Calculated properties

[r2SCAN] Ga atom dissolved interstitially in amorphous Mo2C, relaxed from the largest voids, mean over sites (remark: not checked against measurements; a learned potential made the glass): dissolution energy relative to bulk Ga = 1.22 eV
[harmonic transition-state theory on rev-vdW-DF2] the reaction CH3CH2OH* → CH2CH2OH* + H* on Rh(111) precovered with 1.9 acac per nm², 1.57 nm² cell, acac: acetylacetonate (remark: this method missed its lab check on clean surfaces' barriers): log10 of the rate constant of the forward reaction in s⁻¹ at 200 °C = 5.5, log10 of the rate constant of the forward reaction in s⁻¹ at 300 °C = 6.6, log10 of the rate constant of the forward reaction in s⁻¹ at 400 °C = 7.4, log10 of the site-normalized backward rate constant in s⁻¹ at unit coverages, 300 °C = 6.5
[HSE06 on r2SCAN geometries] amorphous In-Ga-Zn oxide (In:Ga:Zn = 4:1:1), O atom (of a hydroxyl; neighbours Ga at 1.98 Å (which has 4 O), Zn at 2.05 Å (4 O), In at 2.23 Å (6 O); H at 1.023 Å; 1.02 Å from the defect) at interstitial H (charge +1; as a hydroxyl; nearest metals Zn at 2.4 Å, Ga at 2.5 Å, In at 2.6 Å, In at 2.8 Å and In at 2.9 Å) (remark: such values missed their lab check; a learned potential made the glass): ¹⁷O NMR quadrupolar coupling parameter C_Q = -3.08 MHz, electric field gradient asymmetry parameter = 0.39
[r2SCAN] oxygen vacancy in amorphous In–Ga–Zn–O (In:Ga:Zn = 10:1:1), 177-atom sample no. 1, Fermi level at the conduction band minimum, against ½O2 (remark: a learned potential made the glass; not checked against measurements): ΔEf of the most stable configuration among the sites, q = +2 = 1.01 eV
[r2SCAN+rVV10] a shorted capacitor of polar (Pca21) Hf0.5Zr0.5O2 (001) between Cr(110) electrodes, 8 cation planes thick, ordered alloy, bcc Cr strained to fit the film, abrupt single-domain model, polarization counted from cubic fluorite, polarized from bottom to top, with one O moved from the film's outermost layer into the electrode at the top interface, one per 79 Å², neutral cell (remark: not checked against measurements; the electrode is strained by up to 5.4%): defect-induced Bader electron gain of the bottom electrode's own atoms = -0.08, excess Bader electron count due to the defect, summed over the top electrode's own atoms = -0.39, Bader atomic charge of the relocated O = -1.29 e, depth of the moved O inside the electrode, from its first metal plane = 0.83 Å
[r2SCAN] oxygen vacancy with an added hydrogen atom near the interface of monoclinic HfO2(001) deposited on amorphous SiO2, 0.8 Å into the monoclinic HfO2 from interface 2 (remark: one site in one model; the defect moves or rebonds away from this site; the passivant doesn't stay bonded at the defect; includes a wider rearrangement of the stack; not checked against measurements): binding energy of H relative to a free H atom (positive if bound), charge state +2 before and after binding = 1.38 eV
[r2SCAN] zinc-blende GaAs (#216), pair made of a S dopant on an As site and antisite As on the Ga sublattice, charge +1, C3v symmetry, atom: the defect's S, with 3 Ga as neighbours: highest local vibrational mode (LVM) frequency with only this atom allowed to move = 291 cm⁻¹, middle principal Einstein frequency of the atom with the rest of the lattice held fixed = 291 cm⁻¹, lowest principal Einstein frequency of the atom with the rest of the lattice held fixed = 167 cm⁻¹
[RPBE on rescaled r2SCAN geometries] TaSi2 (P6222), free-standing 0.45 nm diameter [10-10] nanowire, 9 atoms per repeat, as Ta3Si6 (remark: this method missed its lab check on elements' work functions; partly reconstructed from the ideal cut): work function Φ = 4.37 eV
[HSE06 on r2SCAN geometries] GaP (F-43m) with Si on 6.25% of the P sites (1.5×10²¹ cm⁻³), periodic array of neutral dopants, at the undoped r2SCAN lattice, no spin-orbit coupling (remark: this method missed its lab check): calculated Eg(doped) − Eg(undoped), taken between host-like band edges = -0.230 eV
[PBE0-D3(BJ)/SMD//B3LYP-D4 with no outer waters] aqueous conversion of [La(C6H4O2)2(H2O)5]⁻ (distorted capped square antiprismatic, singlet, ligand bound by 4 phenolic O) to [La(C6H4O2)2(H2O)3]⁻ (capped octahedral, singlet, ligand bound by 4 phenolic O), balanced by liquid water; ligand, in any protonation state: catecholate (remark: not checked against measurements): standard Gibbs energy change (ΔG°, 25 °C) = -9.6 kJ mol⁻¹
[LAK ΔSCF on r2SCAN geometries] amorphous In-Ga-O with In:Ga = 1:2, O atom (neighbours Ga at 1.89 Å (which has 4 O), Ga at 1.89 Å (3 O), In at 2.18 Å (5 O); 2.8 Å from the defect) at interstitial H (charge -1; as H on metal; nearest metals Ga at 1.6 Å, Ga at 2.2 Å, Ga at 2.6 Å, In at 2.8 Å and Ga at 3.1 Å) (remark: not checked against measurements; a learned potential made the glass; usually not the lowest form at this charge; without the cell's charged background, about 0.2 eV higher per unit of positive charge): O 1s core-level binding energy shift relative to the O average in the defect-free film = -0.14 eV
[HISS] H-occupied O vacancy in amorphous In-Ti oxide with In:Ti = 5:1, mean over sites, Fermi level at the conduction band minimum, against ½O2 and ½H2 (remark: a learned potential made the glass; not checked against measurements; single trapped electrons weren't searched, and may be lower in hybrids): ΔEf (charge +1) = 3.62 eV
[ωB97M-V/C-PCM//B3LYP-D4] formation of GeF(OH)2(SiH3) and SiH4 from H2O and GeF(OH)(SiH3)2 in aqueous solution, undissociated molecules at 1 mol/L in pure water, no explicit solvent (remark: checked against only a few measurements): ΔG of reaction (25 °C) = -43.2 kJ mol⁻¹
[r2SCAN] sphalerite ZnSe, pair made of a Li dopant on a Zn site and an Al dopant on a Zn site, charge 0, atom: Se with 1 Al at 2.37 Å, 2 Zn at 2.46 Å and 1 Li at 2.51 Å, 2.4 Å from the defect: Se Bader charge q (ground state) = -1.16 e, Se Bader charge variation ΔQ with respect to the perfect lattice = -0.36 e
[rev-vdW-DF2] outward F diffusion at the Ni-terminated (100) facet of δ-Ni2Si, axes b < a < c, the most weakly bound atom of an adsorbed layer of 5.7 F atoms/nm² (3 per cell), with the others left on the surface, from its most stable site up to 2.15 Å deep to that on the surface (remark: not checked against measurements; the saddle leads to a state with another adatom moved; not the effective barrier, as the route passes a lower minimum that would trap the atom): transition-state energy relative to the initial state, excluding zero-point energy = 0.21 eV
[CCSD(T)//ωB97X-D3(BJ)] abstraction RhH(CO)4(g) + CF3(g) → Rh(CO)4(g) + CHF3(g) (remark: the same calculation in ωB97M-V missed its lab check on transition metals' reaction enthalpies): enthalpy change of the reaction at 298 K = -154.1 kJ mol⁻¹
[PBEsol] (-111) facet of monoclinic HfO2 hydroxylated to 2.3 terminal and 2.3 bridging OH sites per nm², band of the Ta-O stretch of O bonded to Hf and Ta (one mode per cell) at the reacting site after the step O-H* + TaCl5 → O-TaCl4* + HCl, 1.3 nm² cell (remark: not checked against measurements; the product may have lower forms; rough, from few k-points): total in-plane IR intensity per cell (both components added) = 310 km/mol
[HSE06] a Si dangling bond (backed by two C and one O) near the interface of SiO2 on 3C-SiC(001), 0.7 Å into the 3C-SiC from interface 1 (remark: one site in one model; this method failed its lab check): transition level above valence band of 3C-SiC (+1/0) = 1.45 eV, transition level below conduction band of 3C-SiC (+1/0) = 0.77 eV, (+1/0) charge transition level above the a-SiO2 VBM = 3.58 eV, conduction band minimum of amorphous SiO2 minus the (+1/0) charge transition level = 3.89 eV
[r2SCAN] cubic GaSb (#216), Si substituting for Ga at the Sb core of a 90° Shockley partial, Burgers vector 1/6⟨112⟩, line along ⟨110⟩, glide plane (111), core structure: glide set, with the double-period reconstruction, one defect per 17.3 Å of line (remark: this method missed its lab check in Si; the core shifts or is rebuilt, so it depends on the defects' spacing; includes the potential of a charged line, which depends on the cell): defect–dislocation binding energy at EF = EV + 0.07 eV, positive for attraction = 0.15 eV, defect–dislocation binding energy at EF = EV + 0.35 eV, positive for attraction = 1.16 eV
[rev-vdW-DF2//r2SCAN+rVV10] surface of amorphous Al2O3, initially clean, on which O atoms at an areal density of 2.7 nm⁻² have each been replaced with 2 Br, removal of one surface atom as AlBr3(g), 1.11 nm² cell (remark: not checked against measurements; a rebuilt layer, which a real surface needn't reach; an upper bound; one patch of a glass that a learned potential made): energy required for removal at the least strongly held site found, any ligands being taken from the surface = 3.96 eV
[LDA] (In, Lu)-codoped AlN in the rocksalt structure (4.17% and 4.17% of cation sites, respectively), stress-free, one quasi-random Al44In2Lu2N48 cell (remark: not checked against measurements): cell length a = 4.081 Å
[r2SCAN] tetragonal TaAl3 (#139), D022 structure, under a constant hydrostatic pressure of 8 GPa, in tension along [100], other stresses relaxed, stress and strain counted from the hydrostatic state (remark: past the first instability in r2SCAN): ε_trans (⊥ load, ⊥ [010]) at ε_axial = +13.8% = -0.1 %, ε_trans (⊥ load, ⊥ [010]) at ε_axial = +14.5% = 0.1 %, ε_trans (⊥ load, ⊥ [010]) at ε_axial = +15% = 0.3 %, ε_trans (⊥ load, ⊥ [010]) at ε_axial = +15.3% = 0.5 %, ε_trans (⊥ load, ⊥ [010]) at ε_axial = +15.6% = 0.7 %, ε_trans (⊥ load, ⊥ [010]) at ε_axial = +16.2% = 6.2 %
[r2SCAN+rVV10] one adsorbed manganese atom at a step with a triangular microfacet (B type) on the (111) surface of gold (remark: the adatom is metastable, as it's lower once it enters or rearranges the surface): energy at the lower step edge relative to the terrace = -0.731 eV
[harmonic transition-state theory on r2SCAN+rVV10//rev-vdW-DF2] the reaction Al(CH3)2ClF* + RuF4* → Ru(CH3)F4* + Al(CH3)ClF* on Al/Ru-terminated RuAl(110) (remark: the same calculation in rev-vdW-DF2 missed its lab check on barriers; only an estimate, as no saddle converged; the slab's lower magnetic state isn't used; further bonds break past the saddle): log10 of the site-normalized backward rate constant in s⁻¹ at unit coverages, 300 °C = 2.1
[r2SCAN+rVV10] Si0.5Ge0.5(100)-(2×1) surface, each dimer atom capped by one Cl, etch step (*Ge)(*GeCl)(*Si)SiCl + H(g) → Si-H-Ge, with the radical bridging the two atoms whose bond has parted (H• breaking the Si-Ge back bond, from the Si side), 1.22 nm² cell (remark: a structure isn't fully relaxed; its electronic state is in doubt; one random arrangement of the alloy): zero-point vibrational energy correction to the reaction energy, separated reactants to product = 0.15 eV
[r2SCAN] wurtzite GaN (#186), pair made of a P dopant on a N site and an As dopant on a N site, charge 0, C1 symmetry, atom: the defect's P, with 4 Ga as neighbours: highest local vibrational mode (LVM) frequency with only this atom allowed to move = 454 cm⁻¹, middle principal Einstein frequency of the atom with the rest of the lattice held fixed = 441 cm⁻¹, lowest principal Einstein frequency of the atom with the rest of the lattice held fixed = 428 cm⁻¹
[optB86b-vdW on r2SCAN geometries] tetragonal WSi2 (#139), Ga in solid solution, rich limits set by the pure elements or spontaneous vacancies, ignoring other compounds (remark: not checked against measurements; may not be converged with the cell's size; a lower, disordered structure isn't counted; this route is in doubt): activation energy for interstitial diffusion at equilibrium under W-rich conditions, referenced to the most stable site = 6.65 eV, activation energy for interstitial diffusion at equilibrium under Si-rich conditions, referenced to the most stable site = 6.19 eV
[HSE06 on r2SCAN geometries] amorphous Ga-Zn-O with Ga:Zn = 5:1, O atom (bonded to 3 Ga at 1.86 to 1.93 Å) (the lower in coupling of 2 such), defect-free, quenched sample 7 (remark: such values missed their lab check; a learned potential made the glass): ¹⁷O NMR quadrupolar coupling parameter C_Q = 3.23 MHz
[ωB97X-D3(BJ)] TiCl4 + PH3 → Ti(PH2)Cl3 + HCl (gas-phase protonolysis): ΔrS(298 K, 1 bar) = 19.9 J/(mol K), zero-point energy correction to the reaction enthalpy = -5.1 kJ mol⁻¹
[r2SCAN] amorphous Ga-Zn-O with Ga:Zn = 2:1, Ga atom (bonded to 4 O at 1.81 to 1.87 Å) (the 2nd highest in coupling of 3 such), defect-free, quenched sample 5 (remark: such values missed their lab check; a learned potential made the glass): ⁷¹Ga quadrupolar coupling constant C_Q = 14.7 MHz, electric field gradient asymmetry parameter = 0.29
[HSE06 ΔSCF on r2SCAN+rVV10 geometries] clean (0001) surface of α-quartz SiO2, reconstructed into siloxane bridges, O atom (bonded to C and Al, and to Si of the surface) of intact adsorbed AlMe2(OiPr), coverage 0.70 per nm² (remark: not checked against measurements): shift in oxygen 1s binding energy from that of oxygen bonded to carbon and aluminum in dimethylaluminium isopropoxide vapour = 1.20 eV
[LAK on r2SCAN geometries] amorphous In-Ga oxide (In:Ga = 1:5), Ga atom (bonded to 4 O; 3.43 Å from the defect) at interstitial H (charge -1; as a hydroxyl; nearest metals Ga at 2.4 Å, Ga at 2.5 Å, Ga at 2.5 Å, Ga at 2.7 Å and Ga at 2.8 Å) (remark: such values missed their lab check; a learned potential made the glass; metals trap two of the electrons, and in HSE06 such forms are almost never as stable as charge +1; the sign means little, as η is near 1): ⁷¹Ga quadrupolar coupling constant C_Q = 7.6 MHz